DFT results

* Ba4Ag2O in No. 11: r2SCAN average volume per atom 39.8 Å^3/atom